Simulation summary

## vanadium monoselenide (VSe) (space group Cmcm), Mo(V) defect, 1/16 substitution
r2SCAN results
a-axis lattice constant: 3.841 Å
length of lattice vector b: 6.360 Å
unit-cell edge length c: 6.036 Å
mean dopant–neighbour distance over the 6 closest atoms: 2.647 Å
relative change in volume per atom: -0.221 %

## LaSc5Rh4 (space group P4/mmm), (110) surface, 9.1 Å film
HSE06 results
electronic DOS in a window of about ±0.2 eV centered on the Fermi energy: 0.614 states/eV per atom

## Sn5Ge7 (space group P2), In(Ge) defect (site 4 of 4), 1/14 substitution
HSE06 results
remark: doubtful: it includes the strain energy of another functional's geometry
substitution energy E_sub: 0.44 eV

## W5Ir4Ni (space group P4/mmm), (110) face, film thickness 7.7 Å
r2SCAN+rVV10 results
electron work function: 4.89 eV